Simulation summary

melilite-type MgBa2Ge2O7 / r2SCAN / ⟨V_Bader⟩(Ba) 24.8 Å3 / ⟨V_Bader⟩(Mg) 5.2 Å3 / ⟨V_Bader⟩(Ge) 8.4 Å3 / ⟨V_Bader⟩(O) 17.6 Å3
Nb2SrBa3O9 in P63/m, #176 / r2SCAN / ⟨V_Bader⟩(Ba) 24.6 Å3 / ⟨V_Bader⟩(Sr) 16.3 Å3 / ⟨V_Bader⟩(Nb) 9.1 Å3 / ⟨V_Bader⟩(O) 15.5 Å3